Simulation summary

With DFT-LDA, we obtain for Ca₃Zn₂Si₄(010) (C2/m, #12) (thickness t = 6.1 Å) (remark: doubtful: the cell's symmetry or starting geometry may have kept it from a lower structure) a density of electronic states g(E) within roughly 0.2 eV on either side of the Fermi level of 0.437 states/eV per atom.
With r2SCAN meta-GGA, we obtain for Zr₆B₂CS₃(100) (C2/m, #12) (thickness t = 22.5 Å) a mean nearest-neighbor separation of 2.420 Å, a distance between the top and bottom atomic planes of the slab of 20.68 Å and a minimum interatomic distance of 2.255 Å.